Computed values

We ran DD-PBE0 on two H sitting in one O vacancy of amorphous In-Ga-Zn oxide having In:Ga:Zn = 2:3:1 (averaged over sites) (remark: a learned potential made the glass; not checked against measurements) and found that its minimum single-hop activation energy for 2 M–H → M–H + OH (q = 0) is 1.48 eV.